At the r2SCAN+rVV10 level, the (0001) face of As2 K4 Zn1 (R-3m, no. 166) shows a semilocal ionisation energy of 2.63 eV and a semilocal electron affinity of 1.52 eV. At the r2SCAN+rVV10 level, the (10-12) face of Ge4 O12 Pb1 Ti1 (P-31m, no. 162) shows a semilocal ionisation energy of 8.12 eV and a semilocal electron affinity of 6.31 eV.